HSE06 gives yttrium substituting for germanium in rhombohedral germanium(II) telluride a distance from the Y atom to its nearest neighbour, Te (charge +1) of 3.03 Å and a displacement of the Y atom from the lattice site (charge +1) of 0.33 Å. transition-state theory on r2SCAN+rVV10 predicts that the reaction SiCl2(g) + H* → SiHCl2* (insertion in a surface bond) at a surface Si atom on H-covered Si(001)-2×1, strained by −1.5% in its plane (surface supercell of 2.29 nm²) (remark: not checked against measurements) has a log10 of the rate of crossing the barrier in s⁻¹ (from the gas at 1 Torr, per free site, 400 °C) of 1.4, a log10 of the rate of crossing the barrier in s⁻¹ (from the gas at 1 Torr, per free site, 600 °C) of 1.4, a log10 of the rate of crossing the barrier in s⁻¹ (from the gas at 1 Torr, per free site, 800 °C) of 1.5, a log10 of the rate of crossing the barrier in s⁻¹ (from the gas at 1 Torr, per free site, 1000 °C) of 1.6, a log10 of the rate constant of crossing the barrier in s⁻¹ (from the adsorbed state, 400 °C) of 8.6 and a log10 of the rate constant of crossing the barrier in s⁻¹ (from the adsorbed state, 600 °C) of 9.4. HISS predicts that a Si dangling bond (backed by two Si and one O) near the interface of SiO2 on Si(001) (model 3) (0.8 Å deep in Si, measured from interface 2) (remark: one site in one model; shallow levels aren't counted) has a stable charge with the Fermi level at the VBM of Si of 1 e and a stable charge with the Fermi level at the CBM of Si of 0.00 e. r2SCAN+rVV10 predicts that the P21/c monoclinic phase of ZrO2 with Co dopants at 6.25% of cation sites and charge-neutralizing O vacancies at 3.12% of sites (zero external stress, random alloy modelled by one Zr30Co2O62 SQS) (remark: not checked against measurements) has an energy relative to the polar Pca21 phase of -39.7 meV per formula unit. r2SCAN on r2SCAN+rVV10 geometries predicts that a C atom (bonded to H, O and 2 C) of intact adsorbed AlMe2(OiPr) on bare TiN(100) surface (adsorbed at a surface density of 0.86 × 10¹⁴ per cm²) (remark: the hole is probably overscreened in this small cell) has a Bader charge of C (with the core hole, counting its charge) of -0.53 e and an adsorbate's gain of Bader electrons with the core hole (which overstates the charge transfer) of 0.44. LAK on r2SCAN geometries predicts that an In atom (bonded to 5 O at 2.08 to 2.38 Å) in amorphous InGaZnO4 cooled from the melt at 270 K/ps (pristine structure from quench run 7) (remark: such values missed their lab check, which had only other elements; a learned potential made the glass) has a quadrupole coupling C_Q of ¹¹⁵In of 220 MHz. r2SCAN+rVV10 predicts that anatase TiO2 ((101) film at -2% biaxial strain, space group C2/m) (remark: not checked against measurements) has a calculated band gap of 2.6 eV. r2SCAN+rVV10 predicts that (2,4-dimethylpentadienyl)(ethylcyclopentadienyl)ruthenium adsorbed on a full inhibitor layer of acetylacetone (enol) (bound by Hacac + NH2* → C5H7O2* + NH3; 3.4 per nm²), less one molecule per cell, on a-Si3N4 slab terminated by NH2 (4.3 nm⁻²) and NH (4.3 nm⁻²) (supercell area of 1.16 nm²) (remark: not checked against measurements; crowded by its periodic images; one patch of a glass that a learned potential made; the slab has a lower form) has a molecular adsorption energy (negative if bound) of -0.92 eV.